Calculations on monoclinic InLu3O6 (#12) with hybrid DFT (HSE06) yield a calculated minimum direct energy gap of 4.54 eV and a crystal density of 9.54 g cm⁻³.

Calculations on orthorhombic NbLu2LiO6 (#31) with DFT (r2SCAN) yield a calculated minimum direct energy gap of 3.83 eV.

With DFT (r2SCAN), we obtain for cubic Ra2LiIO6 (#225) a calculated minimum direct energy gap of 2.88 eV.

Calculations on orthorhombic perovskite CrLaO3 with hybrid DFT (HSE06) yield a calculated minimum direct energy gap of 4.44 eV, a crystal density of 6.79 g cm⁻³ and a signed distance to the hull of all other phases (positive above) of -108 meV/atom. When it is measured, the optical gap is 3.4 eV (orthorhombic, optical measurement) and the density is 6.74 g/cm³ (perovskite).

With DFT (r2SCAN), we obtain for orthorhombic AgCl2 (#58) a calculated minimum direct energy gap of 1.04 eV.

With HSEsol, we obtain for trigonal Pb2BaF6 (#159) a calculated minimum direct energy gap of 6.14 eV, a calculated band gap with SOC of 5.24 eV, a crystal density of 7.63 g cm⁻³ and a signed distance to the hull of all other phases (positive above) of 26 meV/atom.

With hybrid DFT (HSE06), we obtain for monoclinic Mg7Y2S10 (#12) a calculated minimum direct energy gap of 3.39 eV.

Calculations on hexagonal-diamond Ge (#194) with hybrid DFT (HSE06) yield a calculated minimum direct energy gap of 0.42 eV.

Calculations on orthorhombic Y2Ca2S5 (#38) with hybrid DFT (HSE06) yield a calculated minimum direct energy gap of 1.39 eV.

With r2SCANh, we obtain for triclinic Ti2Lu5NaO12 (#2) a calculated minimum direct energy gap of 4.60 eV and a crystal density of 8.40 g cm⁻³.

With hybrid DFT (HSE06), we obtain for As2TeSe2 (Cm) a calculated minimum direct energy gap of 1.41 eV.

Calculations on rhombohedral FeO2 (#148) with r2SCAN+U yield a calculated minimum direct energy gap of 0.66 eV.